Computed values

| Crystal | System | Functional | Remark | Result |
|---|---|---|---|---|
| reaction Ru(cod)(CO)3* → Ru(cod)(CO)2* + CO* on Ru(0001) precovered with 10.1 H per nm² | 1.59 nm² cell, cod: 1,5-cyclooctadiene | harmonic transition-state theory on optB88-vdW//rev-vdW-DF2 | the same calculation in rev-vdW-DF2 missed its lab check on clean surfaces' barriers; the search may have missed a lower arrangement of the layer; may be too fast, as any rise to the separated fragments isn't counted | log10 of the reactive uptake coefficient at 300 °C, excluding site blocking by the layer 0.0 |
| the reaction CH3CH2I* → C2H5* + I* on Ir(111) precovered with 1.9 (Cp) per nm² | 1.61 nm² cell | harmonic transition-state theory on RPBE//rev-vdW-DF2 | the layer has a lower arrangement that the search missed; any barrier to entering the layer is left out; further bonds break past the saddle | log10 of the reactive uptake coefficient at 300 °C, excluding site blocking by the layer -8.6 |
| reaction Mo(N(CH3)2)4* → Mo(CH3NCH2)(N(CH3)2)3* + H* on Mo(321) precovered with 10.8 H per nm² | 1.67 nm² cell | harmonic transition-state theory on RPBE//rev-vdW-DF2 | the barrier may be too low, as DFT didn't follow the whole path; may be too fast, as any rise to the separated fragments isn't counted | log10 of the reactive uptake coefficient at 300 °C, excluding site blocking by the layer -19.4 |
| reaction Rh(C2H4)2(acac)* → Rh(C2H4)(acac)* + C2H4* on Rh(111) precovered with 10.2 Si per nm² | 1.57 nm² cell, acac: acetylacetonate | harmonic transition-state theory on optB88-vdW//rev-vdW-DF2 | the same calculation in rev-vdW-DF2 missed its lab check on clean surfaces' barriers; no saddle was found on the path; may be too fast, as any rise to the separated fragments isn't counted; further bonds break past the saddle | log10 of the reaction probability per gas-surface collision at 300 °C 0.0 |
| reaction Ru(chd)(CO)3* → Ru(CO)3* + chd* on Al-terminated RuAl(100) precovered with 1.2 chd per nm² | 1.61 nm² cell, chd: 1,3-cyclohexadiene | harmonic transition-state theory on optB88-vdW//rev-vdW-DF2 | the same calculation in rev-vdW-DF2 missed its lab check on clean surfaces' barriers; a lower path may have been missed; any barrier to entering the layer is left out; DFT didn't follow the whole path; may be too fast, as any rise to the separated fragments isn't counted | log10 of the reactive uptake coefficient at 300 °C, excluding site blocking by the layer 0.0 |
| dissociation of adsorbed SiH3N(CH3)2 into SiH2N(CH3)2* and H* on the Ru/Si-terminated (110) surface of CsCl-type RuSi at a F precoverage of 12.3 nm⁻² | 0.97 nm² cell | harmonic transition-state theory on rev-vdW-DF2 | this method missed its lab check on clean surfaces' barriers; the layer has a lower arrangement that the search missed; the surface itself rearranges; counts from the reactant's rearranged layer; may include a further rebuilding of the surface; any barrier to entering the layer is left out; may be too fast, as any rise to the separated fragments isn't counted | log10 of the reactive uptake coefficient at 300 °C, excluding site blocking by the layer 0.0 |
| the reaction SiH3CH3* → CH3* + SiH3* on Si-terminated tetragonal MoSi2(112) precovered with 4.0 PF3 per nm² | 1.24 nm² cell | harmonic transition-state theory on optB88-vdW//rev-vdW-DF2 | the same calculation in rev-vdW-DF2 missed its lab check on clean surfaces' barriers; the layer has a lower arrangement that the search missed; counts from the reactant's rearranged layer; the top may be too high, as its layer is in a higher form than the reactant's; the search may have missed a lower arrangement of the layer; only an estimate, as no saddle converged | log10 of the reactive uptake coefficient at 300 °C, excluding site blocking by the layer -17.9 |
| H loss from Ti(CH3)Cl3* to form Ti(CH2)Cl3* and H* on the Si-terminated (111) facet of C54-type TiSi2 already bearing 17.6 Ti adatoms per nm² | 1.36 nm² cell | harmonic transition-state theory on optB88-vdW//rev-vdW-DF2 | the same calculation in rev-vdW-DF2 missed its lab check on clean surfaces' barriers; the program warned about an electronic state; may be too fast, as any rise to the separated fragments isn't counted | log10 of the reaction probability per gas-surface collision at 300 °C 0.0 |
| the reaction Ni(EtCp)2* → Ni(cyclo[C(CHCH3)CHCHCHCH])(EtCp)* + H* on Al/Ni-terminated NiAl(110) precovered with 1.8 CH3CH(CH2)CH3 per nm² | 1.64 nm² cell | harmonic transition-state theory on RPBE//rev-vdW-DF2 | any barrier to entering the layer is left out; may be too fast, as any rise to the separated fragments isn't counted | log10 of the reactive uptake coefficient at 300 °C, excluding site blocking by the layer -16.1 |